Computed values

At the r2SCAN+rVV10 with HSE06 band edges level, SiO$_{2}$ (01$\bar{1}$1) (P3$_{2}$21) grown on InGaAs$_{2}$ (100) (P$\bar{4}$m2) [zincblende (110)] shows a valence offset (film less substrate) of -3.77 eV and a conduction offset (film less substrate) of 3.54 eV.
According to r²SCAN, Mn$_{7}$Ni$_{8}$Be (Pm$\bar{3}$m, no. 221) has a net magnetic moment of 2.11 μB/atom.
According to dielectric-dependent PBE0, a-La$_{0.6}$Si$_{0.4}$O$_{1.46}$N$_{0.16}$ on 4H-SiC (remark: a learned potential made the glass) has a theoretical insulator gap of 5.35 eV.
At the r2SCAN+rVV10 with HSE06 band edges level, NaF (100) (Fm$\bar{3}$m) grown on SiC$_{2}$N$_{4}$ (100) (Pn$\bar{3}$m), coincidence cell 2 shows a valence offset (film less substrate) of 0.977 eV and a conduction offset (film less substrate) of 4.25 eV.
At the a learned potential, on a structure that the potential relaxed and DFT didn't level, Pt2HfIn (Fm-3m) shows a volume by a learned potential, on a structure that it relaxed and DFT didn't of 17.46 Å³ per atom, a formation energy by a learned potential, on a structure that it relaxed and DFT didn't of -0.872 eV per atom and an energy above rivals by a learned potential, on a structure that it relaxed and DFT didn't of 36 meV per atom.
According to r²SCAN, ErPt$_{2}$ (Fd$\bar{3}$m, no. 227) (remark: 4f moments left out) has a net magnetic moment of 0.00 μB/atom. Measurements on ErPt2 (Fd-3m) find a saturation moment per atom of 2.49 μB.
At the r2SCAN+rVV10 level, Fm-3m Ag(111) on R-3c GaF3(01-12), fit 4 (remark: this method failed a lab check: work of separation) shows a work of separation of 0.514 J/m².
At the r2SCAN+rVV10 level, Fd-3m Y2Ti2O7(100) on Ia-3 Lu2O3(100) shows a work of separation of 1.44 J/m², a shortest distance across of 1.88 Å and an interface dipole of -0.0858 eV.
At the r2SCAN+rVV10 with HSE06 band edges level, BeO (0001)A (P6$_{3}$mc) grown on LaAlO$_{3}$ (10$\bar{1}$1) (R$\bar{3}$c), coincidence cell 2 shows a valence offset (film less substrate) of -3.88 eV and a conduction offset (film less substrate) of 0.472 eV.
At the r2SCAN+rVV10 level, P42/mnm RuO2(110) on P63/mmc Ru(10-10), fit 3 shows a work of separation of 2.85 J/m², a shortest distance across of 1.82 Å and a contact potential of 0.609 eV.
At the r2SCAN+rVV10 with HSE06 band edges level, MoTe$_{2}$ (0001) (P6$_{3}$/mmc) grown on Sb$_{2}$Te$_{3}$ (0001) (R$\bar{3}$m) shows a valence offset (film less substrate) of -0.527 eV and a conduction offset (film less substrate) of 0.470 eV.
According to r2SCAN+rVV10 with HSE06 band edges, Al$_{2}$O$_{3}$ (0001) (R$\bar{3}$c) grown on KO (111) (Cmce) has a valence offset (film less substrate) of -0.321 eV and a conduction offset (film less substrate) of 3.64 eV.
At the r2SCAN+rVV10 level, P4/nmm PrOCl(001) on Pnma CsPbBr3(010) shows a work of separation of 0.380 J/m², a shortest distance across of 2.89 Å and an interface dipole of 0.402 eV.
According to r2SCAN+rVV10, TiC (100) (Fm$\bar{3}$m) on LiPb (10$\bar{1}$1) (R$\bar{3}$m) has a work of separation of 1.36 J/m², a shortest distance across of 2.09 Å and a contact potential of 1.89 eV.
According to r2SCAN+rVV10, Pd (001)/X2 oxyorthosilicate-structured Y$_{2}$SiO$_{5}$ ($\bar{1}$11) (remark: this method failed a lab check: a work of adhesion's change between two substrates) has a work of separation of 1.37 J/m², a work of adhesion (at most twice the metal's surface energy) of 1.37 J/m² and a contact angle of 110 degrees.
At the r2SCAN+rVV10 level, Y$_{2}$HTe (P6$_{3}$mc, no. 186) (remark: the magnetic order is undecided) shows a largest atomic moment of 0.08 μB, a magnetisation of 0.08 T and a size of the spin polarisation at Fermi level of 65 %.
At the r2SCAN with HSE06 band edges level, ZnS (110) covered by Be (remark: this method failed a lab check: a barrier's change between two contacts on one III–V crystal; this method failed a lab check: a barrier's change between two nitrides or other such compounds on Si or Ge) shows an electron barrier of 1.03 eV and a hole barrier of 2.32 eV.
According to r2SCAN+DMFT at 600 K with a fixed double counting, paramagnetic, MnFe$_{4}$CoRh$_{2}$ (P4mm, no. 99) (double counting: fixed, kelvin: 600) has a paramagnet's gap by DMFT of 0.0 eV, a paramagnet's largest lasting local moment along one axis by DMFT of 3.58 μB and a largest instantaneous local moment along one axis by DMFT of 3.75 μB.
At the r2SCAN+rVV10 with HSE06 band edges level, NaBr (100) (Fm$\bar{3}$m) grown on LaSeF (10$\bar{1}$0) (P6$_{3}$/mmc) shows a valence offset (film less substrate) of -1.26 eV and a conduction offset (film less substrate) of 1.63 eV.
At the r²SCAN level, Mg$_{4}$As$_{2}$O$_{9}$ (P$\bar{3}$c1, no. 165) shows a shear modulus of 96 GPa and a Young's modulus of 241 GPa.
According to r2SCAN+rVV10, TiN (100) (Fm$\bar{3}$m) on SrTiO$_{3}$ (100) (Pm$\bar{3}$m) has a shortest distance across of 2.00 Å and an interface dipole of -1.09 eV.
At the r2SCAN+rVV10 level, Pnma HfSi(001) on Fm-3m LiH(100) shows a shortest distance across of 1.92 Å and an interface dipole of 1.19 eV.
At the DD-r2SCANH level, BeB$_{12}$N$_{2}$ (C2/c, no. 15) shows a theoretical band gap of 3.64 eV.
According to r²SCAN, a Pt$_{3}$Al/a-ZrO$_{2}$ gate stack (remark: a learned potential made the glass) has a work function of the parted electrode of 4.96 eV and a unrelaxed work of separation of 1.88 J/m².